Computed values

Calculations on aluminum incorporated on the zinc sublattice next to lithium incorporated on the zinc sublattice in B4 ZnO (charge 0, Cs symmetry, local vibrational mode: the 3rd highest of 10, mainly a stretch of O-Al) with HSE06 at r2SCAN's lattice (remark: its lab check passed, but had no case like this) yield a harmonic vibrational frequency of 671 cm⁻¹.
With r2SCAN on HSE06 geometries, we obtain for La on Hf's site in monoclinic HfO2 [P21/c] (charge +2, spin 3/2, about C1 symmetry, nucleus: O with 1 O at 2.09 Å and 4 Hf at 2.20 to 2.45 Å, 8.04 Å from the atom with the most spin) (remark: a lower, rearranged state exists) a nuclear quadrupole coupling constant of ¹⁷O of -6.56 MHz and a spin-up minus spin-down electron count in the atom's Voronoi cell of 0.425 electrons.